{"formula": "w-AlN", "case": "magnesium–carbon defect pair (MgAl–CN), charge +1, spin 1/2, about C1 symmetry, nucleus: Mg with 3 N at 1.99 to 2.05 Å and 1 C at 2.37 Å, part of the defect, 2.37 Å from the atom with the most spin", "xc": "HSE06 hybrid DFT", "remark": "this charge is never the stable one; the isotropic part lacks core polarization", "principal ²⁵Mg hyperfine value (smallest in size) [MHz]": -2.94, "principal ²⁵Mg hyperfine value (middle in size) [MHz]": -2.98, "principal ²⁵Mg hyperfine value (largest in size) [MHz]": -7.66}
{"formula": "CW2", "sg": "#162", "case": "Pd solute, rich limits from the elemental reference phases or the onset of spontaneous vacancy formation, neglecting secondary compound phases", "xc": "PBEsol on r2SCAN geometries", "remark": "the same calculation in r2SCAN missed its lab check", "equilibrium activation energy of diffusion by W vacancies, from its most stable site (W-rich) [eV]": 4.63, "equilibrium activation energy of diffusion by W vacancies, from its most stable site (C-rich) [eV]": 4.52}
{"formula": "BN", "sg": "#216", "case": "manganese-for-boron substitution (MnB), charge +1, spin 1/2, about D2d symmetry, nucleus: B with 4 N at 1.56 to 1.57 Å, 3.62 Å from the atom with the most spin, mean of 4 alike", "xc": "DD-PBE0 on HSE06 geometries", "isotropic ¹¹B hyperfine coupling a [MHz]": 0.14, "axial ¹¹B hyperfine coupling b (A∥ = a + 2b) [MHz]": 0.58, "quadrupole coupling eQVzz/h of ¹¹B [MHz]": -0.12, "net spin on the atom (in its Voronoi cell) [electrons]": 0.000}
{"formula": "bixbyite In2O3", "sg": "Ia-3", "case": "Rh on In's site, on the In site with 6 O neighbours at a mean 2.18 Å, net spin 2 μB at charge +2 and 1 μB at charge +1", "xc": "r2SCAN meta-GGA", "remark": "such energies were too low in their lab check", "vertical emission energy if radiative (electron capture at charge +2) [eV]": 0.96}
{"formula": "(11-20)-oriented α-AlF3", "case": "ligand transfer F* + B(CH3)3 → CH3* + BF(CH3)2, which hands CH3 to a top Al atom (originally bonded to 5 F), 1.39 nm^2 surface supercell", "xc": "rev-vdW-DF2//r2SCAN+rVV10", "remark": "r2SCAN+rVV10 missed its lab check on barriers", "activation barrier (from the adsorbed state) [eV]": 0.39, "transition-state energy (relative to the separated reactants) [eV]": -0.12, "reverse barrier (from the adsorbed products) [eV]": 0.23}
{"formula": "Ru thermal ALD on Ru(0001) with RuH2(PF3)4 as the precursor and N2O as the co-reactant", "case": "doses: 10 Pa for 2 s then 100 Pa for 10 s, with 5 s purges", "xc": "a mean-field microkinetic model on rev-vdW-DF2 (worse than guessing on published processes)", "remark": "this model missed its lab check; unlimited, CVD-like growth from an endless supply of gas; not yet steady", "net Ru growth per cycle (200 °C) [atoms/nm²]": 0.48}
{"formula": "non-crystalline Ta60N15O25", "case": "liquid-quenched", "xc": "DFT (PBEsol)", "remark": "a learned potential made the glass", "shortest distance from N to the nearest N [Å]": 2.64, "shortest distance from N to the nearest O [Å]": 2.50, "shortest distance from N to the nearest Ta [Å]": 1.92, "shortest distance from O to the nearest O [Å]": 2.37, "shortest distance from O to the nearest Ta [Å]": 1.86, "shortest distance from Ta to the nearest Ta [Å]": 2.51}
{"formula": "IrSi", "sg": "#62", "case": "argon hopping between interstitial positions, along the migration path, Ar displaces a host Si atom and occupies its site", "xc": "RPBE on rescaled r2SCAN geometries", "remark": "not checked against measurements; the small cell strains the interstitial, raising its energy; the small cell strains the saddle, raising its energy; a lower path may have been missed", "migration barrier for diffusion within the (001) plane (without zero-point energy) [eV]": 2.87, "migration barrier for diffusion within the (001) plane (with zero-point energy from r2SCAN) [eV]": 2.87}
{"formula": "low-density a-SiO2", "case": "reaction Si-O + H2 → Si-H + H-O of one molecule with one Si-O bond, single reaction site picked for a low TS: breaking bond 1.63 Å, first shell of attacked Si 4 O, first shell of leaving O 2 Si, angle at leaving atom 125°", "xc": "transition-state theory on r2SCAN+rVV10", "remark": "not checked against measurements; the glass is a bond-switching model; may be several orders of magnitude too high; no tunnelling or back reaction", "log10 of the rate constant in s⁻¹ (once the molecule is beside the bond, 25 °C)": -26.0, "log10 of the rate per bond in s⁻¹ (in equilibrium with the gas at 1 bar, 25 °C)": -28.0}
{"formula": "cubic CdTe", "case": "vacancy–fluorine defect pair (VCd–FTe), charge +1, Cs symmetry, local vibrational mode: the highest of 2 found about its light atoms, an asymmetric Cd-F-Cd stretch", "xc": "r2SCAN meta-GGA", "remark": "the structure may be metastable in r2SCAN", "share of the mode's kinetic energy (on the defect's F)": 0.94, "share of the mode's kinetic energy (on a Cd 2.19 Å from the defect's F, the higher in share of 2 such)": 0.03, "share of the mode's kinetic energy (on a Cd 2.19 Å from the defect's F, the lower in share of 2 such)": 0.03, "angle of the motion from a ⟨110⟩ direction (for the defect's F) [degrees]": 0}
{"formula": "Ge–O bond cleavage in Ge(OH)3-OGe(OH)3 (a cluster model of GeO2) by OH⁻ in aqueous solution", "case": "A-type (associative) path, +1 explicit H2O, 1 M etchant", "xc": "ωB97M-V/C-PCM//B3LYP-D4", "remark": "this method missed its lab check; the change with temperature is unreliable; with so few waters the barrier may be far off", "log10 of the Eyring rate per bond in s⁻¹ (80 °C, 1 mol/L of etchant)": 7.1}
{"formula": "Rh on Hf's site in amorphous Hf41Si11N48", "case": "mean over sites", "xc": "PBEsol on r2SCAN geometries", "remark": "not checked against measurements; a learned potential made the glass; some hops don't start from their lowest state; only 1 site gave a value; sites were chosen for an easy hop of the host's atom", "binding energy to a neighbouring Hf vacancy (positive if they attract) [eV]": -0.46, "activation energy of the vacancy hop relative to Hf's own (barrier difference less binding) [eV]": -0.54}
{"formula": "splitting of surface-bound NiCl2 into surface-bound NiCl and Cl on the Ni/Si-terminated (111) face of NiSi already carrying 5.2 adsorbed iodine atoms per square nanometer", "case": "cell cross-section 1.16 nm^2", "xc": "r2SCAN+rVV10//rev-vdW-DF2", "remark": "the same calculation in rev-vdW-DF2 missed its lab check on clean surfaces' barriers; the barrier may be too high, as the path starts above the reactants' lowest state; the saddle has no imaginary mode on a rigid slab; the layer rearranges into a higher form than its reference, and a lower one may exist; any barrier to entering the layer is left out; the saddle is mainly another motion than the bond's breaking", "energy of the transition state relative to the gas-phase reactant [eV]": -2.24}
{"formula": "O vacancy near the interface of amorphous Al2O3 on one-layer WSe2", "case": "interface 1, depth 4.1 Å into a-Al2O3, 4 aluminum neighbors", "xc": "TASK", "remark": "one site in one model; includes a wider rearrangement of the stack; not converged with the cell's size; an unsure charge correction; a lower structure may be missing; the same calculation in HSE06 missed its lab check", "effective correlation energy U (charge +1) [eV]": -1.24}
{"formula": "reaction Co(acac)2* → Co(acac)* + acac* on Si-terminated CoSi2(111) precovered with 5.4 Cl per nm²", "case": "1.49 nm² cell, acac: acetylacetonate", "xc": "rev-vdW-DF2", "remark": "a lower path may have been missed; DFT didn't follow the whole path", "Co-O distance in the transition state (breaking bond) [Å]": 2.15, "magnitude of the transition state's imaginary frequency (rigid slab) [cm-1]": 68, "net Bader charge on the adsorbate in the transition state [e]": -0.96, "zero-point correction to the forward barrier [eV]": -0.05}
{"formula": "amorphous In-Ga-Zn-O (In:Ga:Zn = 3:1:1)", "case": "O atom (neighbours Ga at 1.91 Å (which has 4 O), Zn at 2.05 Å (4 O), In at 2.27 Å (5 O), In at 2.32 Å (5 O); 2.73 Å from the defect) at an O vacancy (charge 0; the missing O was bonded to 3 In; nearest metals In at 1.7 Å, In at 1.9 Å, In at 2.0 Å, In at 3.6 Å and Zn at 3.7 Å), 1 eV line broadening, absolute energy scale set by the measured peak of ZnO", "xc": "r2SCAN with half a core hole", "remark": "such values missed their lab check; a learned potential made the glass", "onset of the O K-edge absorption (where the cross-section reaches 0.25 Mb) [eV]": 530.86, "centroid of the O K-edge absorption (over 528 to 548 eV) [eV]": 538.41, "peak energy of the O K-edge absorption (1st of 3 peaks) [eV]": 534.0, "peak energy of the O K-edge absorption (2nd of 3 peaks) [eV]": 538.3, "peak energy of the O K-edge absorption (3rd of 3 peaks) [eV]": 547.1}
{"formula": "RuAl", "sg": "Pm-3m", "case": "H at a vacancy of Ru near Ru on Al's site", "xc": "r2SCAN + defect scattering theory", "remark": "not checked against measurements; it's magnetic in only some functionals", "residual resistivity in the dilute limit [μΩ cm per at.%]": 12.7}
{"formula": "C-type O3Y2", "case": "germanium-for-yttrium substitution (GeY), Y site surrounded by 6 O atoms averaging 2.28 Å away, m_tot(q = 0) = 1 μB, m_tot(q = -1) = 0 μB", "xc": "r2SCAN meta-GGA", "remark": "one charge is never the lowest (negative U); one vibration describes it poorly; such barriers missed their lab check, and real ones can be far lower", "classical capture barrier from the configuration-coordinate curves (electron capture at charge 0) [eV]": 0.29, "Marcus capture barrier (electron capture at charge 0) [eV]": 0.15}
{"formula": "Ta at the Σ3 (111)[1-10] symmetric tilt grain boundary of bcc Mo", "case": "Mo substitutional site, 1.9 Å off the boundary plane, 1 solute/0.69 nm²", "xc": "r2SCAN meta-GGA", "remark": "this method missed its lab check", "segregation energy from a substitutional site in bulk Mo (negative if bound) [eV]": 0.02}
{"formula": "BiSbTe3", "sg": "#10", "case": "interstitial hydrogen atom (H_i), atomically ordered alloy", "xc": "HSE06 hybrid DFT", "remark": "an unsure finite-size correction; a charge may not be stable; a lower state may be missing; spin-orbit coupling matters here, and is left out; this method missed its lab check", "transition level above valence band (+1/-1) [eV]": 0.52, "transition level below conduction band (+1/-1) [eV]": 0.11}
{"formula": "amorphous In-Ga-Zn-O (In:Ga:Zn = 5:1:6)", "case": "O atom (bonded to 3 In; 3.35 Å from the defect) at interstitial H (charge +1; as a hydroxyl; nearest metals In at 2.6 Å, In at 2.7 Å, In at 2.7 Å, Zn at 2.9 Å and Ga at 2.9 Å)", "xc": "HSE06 on r2SCAN geometries", "remark": "such values missed their lab check; a learned potential made the glass; includes a lasting rearrangement of the glass", "quadrupole coupling C_Q of ¹⁷O [MHz]": 5.51}
{"formula": "amorphous oxide of Ga and Zn in the atomic ratio 1:2", "case": "O atom (bonded to 1 Ga and 2 Zn; to 4 Zn without the defect; 2.45 Å from the defect) at interstitial H (charge -1; as a hydroxyl; nearest metals Ga at 2.4 Å, Ga at 2.5 Å, Zn at 2.8 Å, Ga at 2.8 Å and Zn at 3.3 Å)", "xc": "r2SCAN meta-GGA", "remark": "such values missed their lab check; a learned potential made the glass; it may ionize in a larger cell; metals trap two of the electrons, and in HSE06 such forms are almost never as stable as charge +1; includes a lasting rearrangement of the glass", "quadrupole coupling C_Q of ¹⁷O [MHz]": 2.27, "field-gradient asymmetry η": 0.64}
{"formula": "2×1 reconstruction of the clean Ge(001) surface", "case": "reaction Pb (adatom) + Ge (top layer) → Pb (top layer) + Ge (adatom) (an adatom's exchange into the top layer), periodic surface cell, 2.56 nm²", "xc": "HSE06-D3(BJ)//r2SCAN+rVV10", "remark": "not checked against measurements", "activation barrier [eV]": 1.14, "reverse barrier [eV]": 0.91}
{"formula": "amorphous In-Ga-Zn-O (In:Ga:Zn = 3:2:1)", "case": "O atom (bonded to 3 In and 1 Ga; 2.91 Å from the defect) at an O vacancy (charge 0; the missing O was bonded to 2 In and 1 Ga; nearest metals In at 1.7 Å, In at 1.9 Å, Ga at 2.6 Å, Ga at 3.1 Å and Ga at 3.4 Å)", "xc": "r2SCAN meta-GGA", "remark": "such values missed their lab check; a learned potential made the glass", "quadrupole coupling C_Q of ¹⁷O [MHz]": -1.21, "field-gradient asymmetry η": 0.23}